DFT results

MS-PBEl run on NiSi2 (space group Fm-3m), +2% biaxial strain in the (001) plane finished: resistivity times mean free path, ρλ (in the basal plane) = 12.51 10⁻¹⁶ Ω m², resistivity times mean free path, ρλ (along c) = 14.74 10⁻¹⁶ Ω m²
r²SCAN run on Ba2MgCu intermetallic (space group R3m) finished: resistivity times mean free path, ρλ (in the basal plane) = 20.48 10⁻¹⁶ Ω m², resistivity times mean free path, ρλ (along c) = 27.73 10⁻¹⁶ Ω m²
GGA-PBEsol run on MgAgCu2 intermetallic (space group P4/mmm), constrained to the MgRhCu2 lattice finished: resistivity times mean free path, ρλ (in the basal plane) = 7.387 10⁻¹⁶ Ω m², resistivity times mean free path, ρλ (along c) = 7.456 10⁻¹⁶ Ω m²
r²SCAN run on RuRhGa2 intermetallic (space group P4/mmm) finished: resistivity times mean free path, ρλ (in the basal plane) = 11.86 10⁻¹⁶ Ω m², resistivity times mean free path, ρλ (along c) = 11.82 10⁻¹⁶ Ω m²
GGA-PBEsol run on Hf3NbPd2 intermetallic (space group P4mm) finished: resistivity times mean free path, ρλ (in the basal plane) = 13.59 10⁻¹⁶ Ω m², resistivity times mean free path, ρλ (along c) = 25.01 10⁻¹⁶ Ω m², Poisson's ratio (Hill average) = 0.351, longitudinal speed of sound in a polycrystal = 4.230 km/s, transverse speed of sound in a polycrystal = 2.026 km/s, elastic Debye temperature = 256.8 K
r²SCAN run on SrCu2P (strontium copper phosphide) (space group I-4m2) finished: resistivity times mean free path, ρλ (in the basal plane) = 20.48 10⁻¹⁶ Ω m², resistivity times mean free path, ρλ (along c) = 14.69 10⁻¹⁶ Ω m²
GGA-PBEsol run on TiZnGe (space group P-6m2) finished: resistivity times mean free path, ρλ (in the basal plane) = 14.94 10⁻¹⁶ Ω m², resistivity times mean free path, ρλ (along c) = 8.925 10⁻¹⁶ Ω m²
GGA-PBEsol run on GeNb2SiSb2 (space group P-4m2) finished: resistivity times mean free path, ρλ (in the basal plane) = 41.27 10⁻¹⁶ Ω m², resistivity times mean free path, ρλ (along c) = 51.99 10⁻¹⁶ Ω m², Poisson's ratio (Hill average) = 0.211, longitudinal speed of sound in a polycrystal = 5.881 km/s, transverse speed of sound in a polycrystal = 3.558 km/s, elastic Debye temperature = 444.6 K
GGA-PBEsol run on MoAgZn2 intermetallic (space group P4/mmm) finished: resistivity times mean free path, ρλ (in the basal plane) = 10.47 10⁻¹⁶ Ω m², resistivity times mean free path, ρλ (along c) = 13.75 10⁻¹⁶ Ω m²
GGA-PBEsol run on RuAl5 intermetallic (space group P-3m1) finished: resistivity times mean free path, ρλ (in the basal plane) = 7.451 10⁻¹⁶ Ω m², resistivity times mean free path, ρλ (along c) = 7.700 10⁻¹⁶ Ω m², Poisson's ratio (Hill average) = 0.281, longitudinal speed of sound in a polycrystal = 6.511 km/s, transverse speed of sound in a polycrystal = 3.594 km/s, elastic Debye temperature = 478.8 K
GGA-PBEsol run on Ba (space group Im-3m), +3% (001) biaxial strain, out-of-plane dimension fixed finished: resistivity times mean free path, ρλ (in the basal plane) = 25.04 10⁻¹⁶ Ω m², resistivity times mean free path, ρλ (along c) = 25.82 10⁻¹⁶ Ω m², energy relative to the unstrained cell = 6.154 meV/atom, mean in-plane stress, positive in tension = 0.531 GPa
GGA-PBEsol run on Pd2InAl intermetallic (space group P4/mmm) finished: resistivity times mean free path, ρλ (in the basal plane) = 8.594 10⁻¹⁶ Ω m², resistivity times mean free path, ρλ (along c) = 11.69 10⁻¹⁶ Ω m², Poisson's ratio (Hill average) = 0.360, longitudinal speed of sound in a polycrystal = 4.712 km/s, transverse speed of sound in a polycrystal = 2.206 km/s, elastic Debye temperature = 295.9 K